[PBE+SOC] ordered TiSi0.5Ge0.5 (C2/m), +2.4% biaxial strain in the (001) plane, other dimensions held: density of states within about 0.2 eV of the Fermi energy = 0.588 states/eV per atom
[HSEsol] SiSSe, 2D sheet, on the lattice of GeSSe (remark: doubtful): conduction band minimum below the vacuum level = 5.44 eV